WZnAl2 (I-4m2); optB86b-vdW; volume: 14.6 Å^3/atom